DFT results

formula; symmetry; functional; remark; result
Ba2Eu2BiAsO; I4mm, #107; r2SCAN+rVV10; -; "As 4p partial density of states at the Fermi level per eV per As atom 0.006; O 2p partial density of states at the Fermi level per eV per O atom 0.012"
Ba2CaAuO6; Fm-3m, #225; DFT-r2SCAN; -; DOS at EF with SOC 0.81 per eV per atom
V12Al3Ge; Pmmm, #47; DFT-r2SCAN; -; "Drude plasma frequency 1.74 eV; rms Fermi velocity ⟨v_F²⟩^(1/2) 1.25 ×10⁵ m/s; bulk resistivity × electron mean free path 22.3 ×10⁻¹⁶ Ω m²; lowest plasma frequency ωp 1.68 eV; max. plasma freq. 1.84 eV; ρ × λ (best axis) 20.6 ×10⁻¹⁶ Ω m²"
Nb5Ni4P4; I4/m; DFT-r2SCAN; -; mean imaginary part of the interband dielectric function from 800 to 2500 nm 42
Sc2Ir3Si; P63/mmc; DFT-r2SCAN; -; "lightness (L*) 77; a* 5; b* (CIELAB color) -3; CIELAB chroma C* 5"
C12H8Cl2N2; P2_1/c, #14; r2SCAN+rVV10; -; hole effective mass along [001] 45 m₀
Li3Ce2AgS6; C2/m, #12; DFT-r2SCAN; -; "average atomic basin volume of lithium from Bader analysis 3.9 Å3; average atomic basin volume of silver from Bader analysis 18.4 Å3; average atomic basin volume of cerium from Bader analysis 18.2 Å3; average atomic basin volume of sulfur from Bader analysis 29.5 Å3"
AgMgCo2F8; Amm2, #38; r2SCAN+U; -; "elastic constant C44 14.0 GPa; elastic constant C55 4.6 GPa; elastic constant C66 24.4 GPa"
CaRh6SbAs3; P-6m2, #187; DFT-r2SCAN; -; "Im ε_inter at ħω = 0.5 eV 49; Im ε_inter at ħω = 0.75 eV 39; Im ε_inter at ħω = 1 eV 27; Im ε_inter at ħω = 1.25 eV 24; Im ε_inter at ħω = 1.5 eV 22; Im ε_inter at ħω = 2 eV 20"
ScFe2C2; Fddd, #70; DFT-r2SCAN; -; "shortest Fe–C distance 1.83 Å; shortest Sc–C distance 2.43 Å"
TiPt5Zn2; I4/mmm, #139; DFT-r2SCAN; -; "shear modulus 86.5 GPa; Young's modulus 230 GPa; transverse contraction ratio 0.33; density 16.4 g/cm³; modulus of hydrostatic compression 222 GPa; Ranganathan–Ostoja-Starzewski anisotropy index 0.66"
Mg4AuIn2; I4/mmm, #139; DFT-r2SCAN; metallic, and in good metals electrons carry most of the heat; "electron thermal conductivity ke at 300 K (WF law) 94 W/mK; ratio of bulk modulus to shear modulus 2.24; speed of longitudinal sound waves 3.90 km s⁻¹; S-wave velocity VS 2.06 km s⁻¹; average sound velocity 2.31 km s⁻¹; ΘD 244 K; minimum lattice thermal conductivity κ_min 0.57 W/mK"
C9H10N2; P2_1, #4; r2SCAN+rVV10; -; energy spacing of the two uppermost valence bands 0.13 eV
SrPt2Al3; C2/m; DFT-r2SCAN; -; "Sr 4d partial density of states at the Fermi level per eV per Sr atom 0.50; Pt 5d partial density of states at the Fermi level per eV per Pt atom 0.19; Al 3p partial density of states at the Fermi level per eV per Al atom 0.39"
CrSnTe4; Imma, #74; r2SCAN+rVV10; -; "EFG tensor eigenvalue Vzz for Cr -0.79 ×10²¹ V/m²; EFG asymmetry parameter η at the Cr site 0.90; abs(CQ) for Cr 2.87 MHz; highest pure quadrupole resonance frequency of chromium 1.61 MHz; EFG tensor eigenvalue Vzz for Sn -4.05 ×10²¹ V/m²; EFG asymmetry parameter η at the Sn site 0.48"
Hf2PtCu; P2_1/m, #11; DFT-r2SCAN; -; "Im ε_inter at ħω = 0.5 eV 57; Im ε_inter at ħω = 0.75 eV 43; Im ε_inter at ħω = 1 eV 39; Im ε_inter at ħω = 1.25 eV 30; Im ε_inter at ħω = 1.5 eV 26; Im ε_inter at ħω = 2 eV 19"
Sc5MgZn4; P4/mmm, #123; DFT-r2SCAN; -; "average Sc Bader charge 1.36 e; average Mg Bader charge -0.34 e; average Zn Bader charge -1.61 e"
HfZrAu2Ga2; P-6m2, #187; DFT-r2SCAN; -; DOS at EF with SOC 0.29 per eV per atom
Y2MgRhO6; P21/c; DFT-r2SCAN; -; electron band mass 13.00 m₀
Ca2Pd6ZnB; R-3m, #166; DFT-r2SCAN; -; "shortest Pd–B distance 2.06 Å; shortest Pd–Zn distance 2.53 Å; shortest Ca–Pd distance 3.01 Å"
MgAu3Zn4; Immm, #71; DFT-r2SCAN; -; electronic DOS at the Fermi energy 0.23 per eV per atom
C8H12HgN2S2; C2/c, #15; r2SCAN+rVV10; -; energy spacing of the two uppermost valence bands 0.16 eV
Mn2Ni4Zn3; P-3m1, #164; DFT-r2SCAN; -; "per-atom electron population of the occupied Mn(3d) states 5.7; occupied Mn 3d band center relative to the Fermi level -2.84 eV; per-atom electron population of the occupied Ni(3d) states 9.0; occupied Ni 3d band center relative to the Fermi level -2.10 eV; per-atom electron population of the occupied Zn(3d) states 10; occupied Zn 3d band center relative to the Fermi level -7.48 eV"
Mn2VSe4; C2/m, #12; DFT-r2SCAN; -; elastic constant C46 -3.9 GPa
Mn3O2F4; C2, #5; r2SCAN+U; -; "average atomic basin volume of manganese from Bader analysis 8.7 Å3; average atomic basin volume of oxygen from Bader analysis 13.6 Å3; average atomic basin volume of fluorine from Bader analysis 12.7 Å3"
CsAuS2; P4/mbm, #127; r2SCAN+rVV10 shifted to the HSE06 gap; -; "refractive index perpendicular to the c axis at 589 nm 2.35; refractive index at 589 nm for light polarized along c 3.31"
AgCu5Cl12; P-1, #2; r2SCAN+rVV10; -; "in-plane hole effective mass 1.2 m₀; hole DOS effective mass 1.9 m₀; effective valence band density of states (300 K) 6.4e+19 cm⁻³; separation of the two highest valence bands in the VBM spin channel 0.11 eV; energy distance to the opposite-spin VBM 0.12 eV"
Ruddlesden–Popper Sr3Ru2O7; I4/mmm, #139; DFT-r2SCAN; -; "average atomic basin volume of strontium from Bader analysis 16.2 Å3; average atomic basin volume of ruthenium from Bader analysis 10.1 Å3; average atomic basin volume of oxygen from Bader analysis 12.7 Å3"
KPuIrO6; Imma, #74; r2SCAN+U; -; "Drude plasma frequency 1.51 eV; rms Fermi velocity ⟨v_F²⟩^(1/2) 2.77 ×10⁵ m/s; bulk resistivity × electron mean free path 67.0 ×10⁻¹⁶ Ω m²; lowest plasma frequency ωp 0.89 eV; max. plasma freq. 2.28 eV; ρ × λ (best axis) 34.3 ×10⁻¹⁶ Ω m²"
LaSbO4; P2_1/c, #14; DFT-r2SCAN; -; electron band mass 0.66 m₀
CdInAlTeSe3; P1, #1; r2SCAN+rVV10; -; "shortest Al–Se distance 2.40 Å; shortest In–Se distance 2.61 Å; shortest Al–Te distance 2.62 Å; shortest Cd–Se distance 2.66 Å"
K4HoAc3S8; R-3m, #166; r2SCAN+rVV10; 4f levels left out; calculated energy band gap 2.89 eV